DFT results

With r2SCAN+rVV10, we obtain for a 5-layer stack of MoS2 in AbA CaC AcA BaB AbA stacking (atomic planes listed from the bottom, A/B/C for anions and a/b/c for cations) (remark: not checked against measurements) a V_2 − V_1 (mean electrostatic potential at each layer's atoms, layers numbered from the bottom) of 61.8 mV, an interlayer charge transfer (electrons moving from layer 1 up to layer 2) of -1.79 ×10¹² cm⁻², a V_3 − V_2 (mean electrostatic potential at each layer's atoms, layers numbered from the bottom) of 1.2 mV, an interlayer charge transfer (electrons moving from layer 2 up to layer 3) of 0.05 ×10¹² cm⁻², a V_4 − V_3 (mean electrostatic potential at each layer's atoms, layers numbered from the bottom) of 55.6 mV and an interlayer charge transfer (electrons moving from layer 3 up to layer 4) of -1.77 ×10¹² cm⁻². Calculations on an 8-layer stack of WS2 in AbA BcB CaC AbA BcB CaC AbA BcB stacking (sites lettered from the bottom, anions in capitals) with HSE06 on r2SCAN+rVV10 geometries (remark: not checked against measurements) yield a V_2 − V_1 (mean electrostatic potential at each layer's atoms, layers numbered from the bottom) of -41.8 mV, a V_3 − V_2 (mean electrostatic potential at each layer's atoms, layers numbered from the bottom) of -49.1 mV, a V_4 − V_3 (mean electrostatic potential at each layer's atoms, layers numbered from the bottom) of -49.6 mV, a V_5 − V_4 (mean electrostatic potential at each layer's atoms, layers numbered from the bottom) of -49.7 mV, a V_6 − V_5 (mean electrostatic potential at each layer's atoms, layers numbered from the bottom) of -49.7 mV and a V_7 − V_6 (mean electrostatic potential at each layer's atoms, layers numbered from the bottom) of -49.6 mV. Calculations on a 3-layer stack of WSe2 in AbA BaB AbA stacking (sites lettered from the bottom, anions in capitals) with rev-vdW-DF2 with spin-orbit coupling (remark: not checked against measurements) yield a V_2 − V_1 (mean electrostatic potential at each layer's atoms, layers numbered from the bottom) of 9.3 mV and a V_3 − V_2 (mean electrostatic potential at each layer's atoms, layers numbered from the bottom) of -9.3 mV. With DFT-LDA, we obtain for a 4-layer stack of BN in Ab Bc Cb Bc stacking (sites lettered from the bottom, anions in capitals) (remark: not checked against measurements) a V_2 − V_1 (mean electrostatic potential at each layer's atoms, layers numbered from the bottom) of 161.5 mV, a V_3 − V_2 (mean electrostatic potential at each layer's atoms, layers numbered from the bottom) of 4.2 mV and a V_4 − V_3 (mean electrostatic potential at each layer's atoms, layers numbered from the bottom) of -16.8 mV. With HSE06 on r2SCAN+rVV10 geometries, we obtain for a stack of α-In2Se3 (fourfold side down), α-In2Se3 (fourfold side down) and α-In2Se3 (fourfold side up) (bottom to top) in AbBcA BcCaB CbAaC stacking (atomic planes listed from the bottom, A/B/C for anions and a/b/c for cations) (remark: not checked against measurements) a V_2 − V_1 (mean electrostatic potential at each layer's atoms, layers numbered from the bottom) of -1342.9 mV and a V_3 − V_2 (mean electrostatic potential at each layer's atoms, layers numbered from the bottom) of -1.4 mV.